Calculated properties

Q: What does DFT (PBEsol) give for Pb2Ga13As12Sb3 (space group Cm) (dopants on mutually distant sites) (remark: doubtful)?
A: The net spin magnetisation per cell is 0.184 μ_B and the largest local magnetic moment (spin contribution) is 0.014 μ_B.

Task: estimate the r2SCAN+D3(BJ) result for Zn substituting for Li (10-fold site) in Li4OBr2 (space group I4/mmm) (1 in 36).
Answer: net spin magnetisation per cell 1 μ_B and largest local magnetic moment (spin contribution) 0.193 μ_B

Q: What does Hartree-Fock give for a scandium atom occupying a calcium lattice site (Sc(Ca)) in CuCaF5 (space group C2/c) (1 of 4 replaced) (remark: not the ground state)?
A: The net spin magnetisation per cell is 7 μ_B and the largest local magnetic moment (spin contribution) is 1.778 μ_B.

Task: estimate the DFT (PBEsol) result for a magnesium atom occupying an aluminum lattice site (Mg(Al)) (site 2 of 2) in AlGa2N3 (space group Pm) (1 of 8 replaced) (remark: doubtful).
Answer: net spin magnetisation per cell 0.195 μ_B and largest local magnetic moment (spin contribution) 0.037 μ_B

Q: What does hybrid DFT (HSE06) give for Gd substituting for Ba in cubic BaSnO3 (space group Pm-3m) (25% Gd) (remark: doubtful)?
A: The net spin magnetisation per cell is 6.25 μ_B and the largest local magnetic moment (spin contribution) is 6.849 μ_B.

Q: What does DFT (r2SCAN) give for Ag substituting for Mg in MgC2 (space group P42/mnm) (1 in 16)?
A: The net spin magnetisation per cell is 1 μ_B and the largest local magnetic moment (spin contribution) is 0.374 μ_B.

Q: What does DFT (PBEsol) give for a sodium atom occupying a tin lattice site (Na(Sn)) in LiNbO3-type zinc metastannate (space group R3c) (dopant: Na, 25%)?
A: The net spin magnetisation per cell is 3 μ_B and the largest local magnetic moment (spin contribution) is 0.430 μ_B.

Task: estimate the LDA+U result for a zinc atom occupying a nitrogen lattice site (Zn(N)) in copper(I) tetracyanoborate (space group P-43m) (1 of 16 replaced).
Answer: net spin magnetisation per cell 3.002 μ_B and largest local magnetic moment (spin contribution) 0.898 μ_B

Q: What does OFR2 give for a gadolinium atom occupying an yttrium lattice site (Gd(Y)) (site 2 of 3) in monoclinic yttrium(III) oxide (space group C2/m) (1 of 18 replaced)?
A: The net spin magnetisation per cell is 7 μ_B and the largest local magnetic moment (spin contribution) is 6.641 μ_B.

Q: What does r2SCAN+D3(BJ) give for a neutral missing gallium atom (v(Ga)) (site 5 of 8) in Ga8PAs4Sb3 (space group Cm) (32-atom host supercell) (remark: doubtful)?
A: The net spin magnetisation per cell is 0.119 μ_B and the largest local magnetic moment (spin contribution) is 0.014 μ_B.

Task: estimate the DFT (r2SCAN) result for a neutral Cd vacancy (site 2 of 2) in CdSbO3 (space group R3) (30-atom cell) (remark: doubtful).
Answer: net spin magnetisation per cell 0.250 μ_B and largest local magnetic moment (spin contribution) 0.040 μ_B

Task: estimate the HSEsol result for a tin atom occupying a titanium lattice site (Sn(Ti)) in GaV2Ti2S8 (space group Imm2) (1 of 4 replaced) (remark: doubtful: the run may have ended in a false, metastable or unconverged electronic or spin state).
Answer: net spin magnetisation per cell 6 μ_B and largest local magnetic moment (spin contribution) 1.898 μ_B

Task: estimate the r2SCAN+rVV10 result for a boron atom occupying a carbon lattice site (B(C)) in CuRbC2 (space group P4_2/mmc) (1 of 16 replaced) (remark: doubtful: the cell isn't fully relaxed).
Answer: net spin magnetisation per cell 1 μ_B and largest local magnetic moment (spin contribution) 0.174 μ_B

Task: estimate the N12 result for a neutral missing lithium atom (v(Li)) in Li2Cs3Br5 (space group Imm2) (30-atom host supercell).
Answer: net spin magnetisation per cell 1.004 μ_B and largest local magnetic moment (spin contribution) 0.383 μ_B

Task: estimate the MS1 result for a bismuth atom occupying a tellurium lattice site (Bi(Te)) in HgCd2S2Te (space group I-4m2) (1 of 5 replaced) (remark: doubtful: the moment doesn't fit the electron count, so bands are partly filled on this k-mesh).
Answer: net spin magnetisation per cell 1.224 μ_B and largest local magnetic moment (spin contribution) 0.253 μ_B

Q: What does PBE0 give for a nitrogen atom occupying an oxygen lattice site (N(O)) (next to 1 Ge) in U2SiGeO8 (space group I-4) (dopant: N, 12.5%)?
A: The net spin magnetisation per cell is 3 μ_B and the largest local magnetic moment (spin contribution) is 1.669 μ_B.

Q: What does HSEsol give for a chromium atom occupying a molybdenum lattice site (Cr(Mo)) in MoWTi2Te8 (space group Pmm2) (1 of 4 replaced)?
A: The net spin magnetisation per cell is 3.665 μ_B and the largest local magnetic moment (spin contribution) is 3.389 μ_B.

Task: estimate the DFT (r2SCAN) result for a cadmium atom occupying a lithium lattice site (Cd(Li)) in trigonal lithium potassium sulphate (1 of 6 replaced).
Answer: net spin magnetisation per cell 1 μ_B and largest local magnetic moment (spin contribution) 0.194 μ_B

Task: estimate the DFT (r2SCAN) result for a neutral missing bromine atom (v(Br)) in H4MnO2Br2 (space group C2/m) (36-atom host supercell) (remark: not the ground state).
Answer: net spin magnetisation per cell 19.07 μ_B and largest local magnetic moment (spin contribution) 4.412 μ_B

Task: estimate the DFT (PBEsol) result for a neutral hafnium interstitial (Hf(i)) in HfLa2O5 (space group C2/c) (48-atom host supercell).
Answer: net spin magnetisation per cell 2 μ_B

Q: What does DFT (PBEsol) give for a neutral Hf vacancy in HfFe4Pt (space group F-43m) (24-atom cell) (remark: doubtful)?
A: The net spin magnetisation per cell is 33.42 μ_B.

Q: What does v2-sregTM give for Cl substituting for F in LiSrCuF6 (space group P312) (1 in 18)?
A: The net spin magnetisation per cell is 6 μ_B and the largest local magnetic moment (spin contribution) is 1.155 μ_B.

Task: estimate the r2SCAN+D3(BJ)-ATM result for a gallium atom occupying a tin lattice site (Ga(Sn)) (site 1 of 2) in Sn2LiNaBr6 (space group R3) (1 of 6 replaced).
Answer: net spin magnetisation per cell 1 μ_B and largest local magnetic moment (spin contribution) 0.361 μ_B

Task: estimate the DFT (PBEsol) result for a lithium atom occupying a magnesium lattice site (Li(Mg)) in NiPt9Mg2 (space group P4/mmm) (1 of 8 replaced) (remark: doubtful).
Answer: net spin magnetisation per cell 0.128 μ_B

Q: What does hybrid DFT (HSE06) give for a selenium atom occupying an oxygen lattice site (Se(O)) (next to 2 Mo) in Mo2La2O7 (space group I4_1/amd) (1 of 28 replaced)?
A: The net spin magnetisation per cell is 16 μ_B and the largest local magnetic moment (spin contribution) is 1.377 μ_B.

Task: estimate the DFT (LDA) result for Te substituting for I in ICl (space group Cmcm) (1 in 16).
Answer: net spin magnetisation per cell 0.999 μ_B and largest local magnetic moment (spin contribution) 0.411 μ_B

Q: What does DFT (r2SCAN) give for a neutral missing nitrogen atom (v(N)) (site 7 of 8) in AlGa6InN8 (space group P3m1) (48-atom host supercell) (remark: doubtful: the moment doesn't fit the electron count, so bands are partly filled on this k-mesh)?
A: The net spin magnetisation per cell is 0.520 μ_B and the largest local magnetic moment (spin contribution) is 0.034 μ_B.

Task: estimate the r2SCAN+D3(BJ) result for a neutral missing antimony atom (v(Sb)) (8-fold site) in Mg4KSb3 (space group P4/mmm) (32-atom host supercell) (remark: doubtful: the moment doesn't fit the electron count, so bands are partly filled on this k-mesh).
Answer: net spin magnetisation per cell 0.500 μ_B and largest local magnetic moment (spin contribution) 0.020 μ_B

Q: What does DFT (LDA) give for an antimony atom occupying a tellurium lattice site (Sb(Te)) in HgCu2GeS3Te (space group Cm) (1 of 4 replaced) (remark: doubtful)?
A: The net spin magnetisation per cell is 0.224 μ_B and the largest local magnetic moment (spin contribution) is 0.075 μ_B.

Task: estimate the r2SCAN+D3(BJ) result for a chlorine atom occupying a selenium lattice site (Cl(Se)) (site 2 of 4) in Mo3WSe8 (space group P-6m2) (dopant: Cl, 12.5%).
Answer: net spin magnetisation per cell 1 μ_B and largest local magnetic moment (spin contribution) 0.863 μ_B

Q: What does optB88-vdW give for a neutral Rh-on-Na antisite (site 2 of 2) in Na2LiRhCl6 (space group R3) (30-atom cell)?
A: The net spin magnetisation per cell is 2 μ_B and the largest local magnetic moment (spin contribution) is 0.758 μ_B.

Q: What does PBEsol+U give for neutral manganese on the selenium site (Mn(Se)) in NiMnSe2O8 (space group P-3m1) (36-atom host supercell) (remark: not the ground state)?
A: The net spin magnetisation per cell is 22 μ_B and the largest local magnetic moment (spin contribution) is 4.705 μ_B.